DFT results

When Al* on Rh(111) with 11.9 pre-adsorbed Al* per nm² (1.01 nm² cell) is calculated with rev-vdW-DF2 (remark: this method missed its lab check on clean surfaces; the surface itself rearranges; the layer rearranges into a higher form than its reference, and a lower one may exist; the search may have missed a lower arrangement of the layer), the formation energy (against Al(s)) is -0.62 eV and the change in adsorption energy from the clean surface (positive if weaker) is 0.49 eV.
We ran HSE06 (relaxed in HSE06) on substitutional F on the O site in amorphous Ga-Zn-O (Ga:Zn = 2:1) (at an O site originally bonded to Ga at 1.81 Å, Ga at 1.88 Å, Zn at 1.99 Å, Fermi level at the conduction band minimum, against ½F2 and ½O2) (remark: a learned potential made the glass; not checked against measurements; one site in one model; includes a lasting rearrangement of the glass) and found that its formation energy (charge +1) is 0.02 eV.
When Al(CH3)2 on Al-terminated θ-CuAl2(001) at an hfac precoverage of 2.2 per nm² (1.83 nm² cell, hfac: hexafluoroacetylacetonate) is calculated with rev-vdW-DF2 (remark: this method missed its lab check on clean surfaces; the layer rearranges into a lower form than its reference; the layer has a lower arrangement that the search missed; the search may have missed a lower arrangement of the layer), the formation energy (against Al(s), CH4(g) and H2(g)) is 0.73 eV.
We ran HISS on an O vacancy near the interface of amorphous Al2O3 on monolayer MoS2 (6.2 Å into the amorphous Al2O3 from interface 1, at a site bonded to 3 Al, Fermi level at the VBM of monolayer MoS2, against O2 molecules) (remark: one site in one model; not checked against measurements) and found that its formation energy (charge +1) is 4.51 eV and its formation energy (charge 0) is 7.31 eV.
When BH2 adsorbed on Ir(211) precovered with 1.6 acac per nm² (1.82 nm² cell, acac: acetylacetonate) is calculated with rev-vdW-DF2 (remark: this method missed its lab check on clean surfaces; the layer rearranges into a lower form than its reference; an adsorbed state may be short-lived; the search may have missed a lower arrangement of the layer), the formation energy (against BH3(g) and H2(g)) is -2.36 eV.
We ran RPBE//rev-vdW-DF2 on CH3CCHC(CH3)O adsorbed on Al/Cu-terminated η2-CuAl(001) (axes b < c < a) (remark: the same calculation in rev-vdW-DF2 missed its lab check) and found that its formation energy (against CH4(g), H2O(g) and H2(g)) is 5.46 eV.
We ran RPBE//rev-vdW-DF2 on HCOO adsorbed on Mo(110) precovered with 10.7 CO per nm² (1.12 nm² cell) (remark: the same calculation in rev-vdW-DF2 missed its lab check on clean surfaces) and found that its formation energy (against H2O(g), CH4(g) and H2(g)) is 2.55 eV and its change in adsorption energy from the clean surface (positive if weaker) is 1.57 eV.
We ran rev-vdW-DF2 on CH3CH2O on Ru(0001) with 4.9 preadsorbed C2H5 per nm² (1.02 nm² cell) (remark: this method missed its lab check on clean surfaces; the layer has a lower arrangement that the search missed; the search may have missed a lower arrangement of the layer) and found that its formation energy (against CH4(g), H2O(g) and H2(g)) is 1.06 eV and its change in adsorption energy from the clean surface (positive if weaker) is 0.36 eV.
When CH3C(CH2)NCHCHN adsorbate on NiAl(100), Al-terminated is calculated with r2SCAN+rVV10//rev-vdW-DF2 (remark: the same calculation in rev-vdW-DF2 missed its lab check), the formation energy (against CH4(g), NH3(g) and H2(g)) is 3.88 eV.
We ran HSE06 hybrid DFT on an Al vacancy near the pseudomorphic Al0.5Ga0.5N/GaN(0001) interface (3.5 Å into the Al0.5Ga0.5N from interface 2, the N face, (000-1), of GaN against Al0.5Ga0.5N, at a site bonded to 4 N, Fermi level at the VBM of GaN, against fcc Al) (remark: one site in one model; the defect moves or rebonds away from this site; a hybrid's energy for a metal is a doubtful reference; not checked against measurements) and found that its formation energy (charge +2) is 8.52 eV.
We ran optB88-vdW//rev-vdW-DF2 on Al(CH3)2 adsorbed on the CH3-precovered Al-terminated RuAl(100) surface (6.5 CH3/nm²) (1.07 nm² cell) (remark: the same calculation in rev-vdW-DF2 missed its lab check on clean surfaces; the layer rearranges into a higher form than its reference, and a lower one may exist; an adsorbed state may be short-lived) and found that its formation energy (against Al(s), CH4(g) and H2(g)) is 1.35 eV and its change in adsorption energy from the clean surface (positive if weaker) is 0.65 eV.
When a-La2O3/a-HfO2 interface with a nearby oxygen vacancy (5.4 Å into the amorphous HfO2 from interface 1, at a site bonded to 3 Hf, Fermi level at the VBM of amorphous La2O3, against O2 molecules) is calculated with r2SCAN meta-GGA (remark: one site in one model; not converged with the cell's size; not checked against measurements), the formation energy (charge +1) is 3.31 eV.
We ran HISS on Si replacing Hf near the interface of an amorphous HfO2 layer on amorphous SiO2 (0.3 Å into the amorphous HfO2 from interface 2, at a site bonded to 7 O, Fermi level at the VBM of amorphous HfO2, against Si and hcp Hf) (remark: one site in one model; a hybrid's energy for a metal is a doubtful reference; not checked against measurements) and found that its formation energy (charge -2) is 14.50 eV.
When SiH3SiHSiH3 adsorbed on Si-terminated C54-TiSi2(111) precovered with 5.9 I per nm² (1.36 nm² cell) is calculated with optB88-vdW//rev-vdW-DF2 (remark: the same calculation in rev-vdW-DF2 missed its lab check on clean surfaces; the surface itself rearranges; the layer rearranges into a higher form than its reference, and a lower one may exist; the layer has a lower arrangement that the search missed), the formation energy (against SiH4(g) and H2(g)) is -0.01 eV and the change in adsorption energy from the clean surface (positive if weaker) is 0.68 eV.
When CH2 adsorbed on Si-terminated MnP-type RhSi(011) (axes b < a < c) precovered with 8.8 CH3 per nm² (1.58 nm² cell) is calculated with r2SCAN+rVV10//rev-vdW-DF2 (remark: the same calculation in rev-vdW-DF2 missed its lab check on clean surfaces; the layer has a lower arrangement that the search missed; the search may have missed a lower arrangement of the layer), the formation energy (against CH4(g) and H2(g)) is 1.69 eV.
We ran r2SCAN+rVV10//rev-vdW-DF2 on OH adsorbed on Si-terminated PtSi(011) (b < a < c) precovered with 15.8 Si nm⁻² (1.58 nm² cell) (remark: the same calculation in rev-vdW-DF2 missed its lab check on clean surfaces; the surface itself rearranges; the layer rearranges into a lower form than its reference; the search may have missed a lower arrangement of the layer) and found that its formation energy (against H2O(g) and H2(g)) is -1.36 eV and its change in adsorption energy from the clean surface (positive if weaker) is 0.34 eV.
When an In vacancy near the interface of Al2O3 on In-terminated InP(001) (3.5 Å into the InP from interface 1, the upper cation-terminated (001) face of InP against Al2O3, at a site bonded to 4 P, Fermi level at the VBM of InP, against tetragonal In) is calculated with HSE06 hybrid DFT (remark: one site in one model; includes a wider rearrangement of the stack; a hybrid's energy for a metal is a doubtful reference; not checked against measurements), the formation energy (charge -1) is 3.98 eV.
We ran rev-vdW-DF2 on Al(CH3CH(CH2)CH3)Cl adsorbed on Al-terminated D023-ZrAl3(110) (remark: this method missed its lab check) and found that its formation energy (against Al(s), CH4(g), HCl(g) and H2(g)) is 0.11 eV.
We ran rev-vdW-DF2 on SiH2Cl on the Si-terminated tetragonal WSi2(112) surface at an initial Br coverage of 6.4 atoms/nm² (1.24 nm² cell) (remark: this method missed its lab check on clean surfaces; the surface itself rearranges; the layer rearranges into a higher form than its reference, and a lower one may exist; the layer has a lower arrangement that the search missed) and found that its formation energy (against SiH4(g), HCl(g) and H2(g)) is -0.96 eV and its change in adsorption energy from the clean surface (positive if weaker) is 0.74 eV.
When interstitial C near the SiO2 interfaces with the +c and −c polar faces of 4H-SiC (interface model 3) (4.8 Å into the amorphous SiO2 from interface 1, the Si face, (0001), of 4H-SiC against SiO2, bonded to 1 O + 1 Si at charge +2, bonded to 1 O + 2 Si at charge -2, Fermi level at the VBM of 4H-SiC, against graphite) is calculated with HSE06 hybrid DFT (remark: one site in one model; includes a wider rearrangement of the stack; the defect moves or rebonds away from this site; not checked against measurements), the formation energy (charge 0) is 4.12 eV.
When SiH2CH3 on tetragonal MoSi2(112), Si-terminated, precovered with C6H6 (1.8 nm⁻²) (1.65 nm² cell) is calculated with optB88-vdW//rev-vdW-DF2 (remark: the same calculation in rev-vdW-DF2 missed its lab check on clean surfaces), the formation energy (against CH4(g), SiH4(g) and H2(g)) is -0.53 eV.
When Hf(cyclo[CCHCHCHCH])Cp adsorbed on Si-terminated HfSi(210) (axes b < c < a) is calculated with r2SCAN+rVV10//rev-vdW-DF2 (remark: the same calculation in rev-vdW-DF2 missed its lab check), the formation energy (against Hf(s), CH4(g) and H2(g)) is 9.98 eV.
When self-trapped holes (a peroxide at charge +2) in amorphous In-Ga-Zn oxide (In:Ga:Zn = 2:3:1) (on atoms within a few Å of an O site at the top of the valence band, originally bonded to Ga at 1.86 Å, Zn at 1.88 Å, In at 2.06 Å, Fermi level at the conduction band minimum, against the perfect film) is calculated with HISS (remark: a learned potential made the glass; not checked against measurements, and a related check on crystals missed; one site in one model), the formation energy (charge +2) is 4.24 eV.
We ran r2SCAN+rVV10//rev-vdW-DF2 on CH3CH(CH2)NC(CH2)NCH(CH3)CH3 adsorbed on Ni/Si-terminated NiSi(010) (axes b < a < c) (remark: the same calculation in rev-vdW-DF2 missed its lab check; the surface itself rearranges) and found that its formation energy (against CH4(g), NH3(g) and H2(g)) is 5.23 eV.
When CH adsorbed on Al/Rh-terminated RhAl(110) precovered with 5.9 Al(CH3) per nm² (1.01 nm² cell) is calculated with r2SCAN+rVV10//rev-vdW-DF2 (remark: the same calculation in rev-vdW-DF2 missed its lab check on clean surfaces; an adsorbed state may be short-lived), the formation energy (against CH4(g) and H2(g)) is 2.72 eV and the change in adsorption energy from the clean surface (positive if weaker) is 0.89 eV.
We ran HISS on a Ge vacancy near the interface of GeO2 on Ge(001) (3.5 Å into the Ge from interface 1, at a site bonded to 4 Ge, Fermi level at the VBM of Ge, against Ge) (remark: one site in one model; not checked against measurements) and found that its formation energy (charge -3) is 5.45 eV and its formation energy (charge -4) is 6.75 eV.
We ran r2SCAN meta-GGA on interstitial H near the interface of HfSiO4 on Si(001) (0.1 Å into the amorphous HfSiO4 from interface 2, the lower (001) face of Si against HfSiO4, bonded to 2 Si at charge +1, bonded to 1 Si at charge -1, Fermi level at the VBM of Si, against H2 molecules) (remark: one site in one model; not checked against measurements) and found that its formation energy (charge +1) is 0.42 eV, its formation energy (charge 0) is 0.91 eV and its formation energy (charge -1) is 1.37 eV.
We ran HSE06 (relaxed in HSE06) on interstitial F in amorphous In-Ga-Zn-O with an In:Ga:Zn atomic ratio of 1:3:2 (at a site where it rests at charge -1 as a fluoride ion, with F bonded to Ga at 2.00 Å, In at 2.24 Å, Fermi level at the conduction band minimum, against ½F2) (remark: a learned potential made the glass; not checked against measurements; one site in one model) and found that its formation energy (charge -1) is -3.63 eV.
We ran r2SCAN+rVV10//rev-vdW-DF2 on SiHI2 adsorbed on the PF3-precovered Si-terminated Mo3Si(110) surface (3.7 PF3/nm²) (1.35 nm² cell) (remark: the same calculation in rev-vdW-DF2 missed its lab check on clean surfaces; the layer rearranges into a higher form than its reference, and a lower one may exist; an adsorbed state may be short-lived) and found that its formation energy (against HI(g), SiH4(g) and H2(g)) is -2.51 eV and its change in adsorption energy from the clean surface (positive if weaker) is 0.80 eV.
When interstitial oxygen near the interface between amorphous Al2O3 and the underlying amorphous InGaZn4O7 (5.1 Å into the amorphous Al2O3 from interface 1, bonded to 3 Al at charge 0, bonded to 3 Al at charge -2, Fermi level at the VBM of amorphous InGaZn4O7, against O2 molecules) is calculated with r2SCAN meta-GGA (remark: one site in one model; not converged with the cell's size; not checked against measurements), the formation energy (charge -2) is 3.14 eV.
We ran rev-vdW-DF2 on Al(C2H5)3Cl adsorbate on Ni2Al3(10-11), Al-terminated (remark: this method missed its lab check) and found that its formation energy (against Al(s), CH4(g), HCl(g) and H2(g)) is 1.10 eV.
When La on Si's site near the interface of SiO2 on Si(001) (model 3) (2.0 Å into the amorphous SiO2 from interface 2, at a site bonded to 4 O, Fermi level at the VBM of Si, against double hcp La and Si) is calculated with HSE06 hybrid DFT (remark: one site in one model; a hybrid's energy for a metal is a doubtful reference; not checked against measurements), the formation energy (charge -1) is 0.66 eV.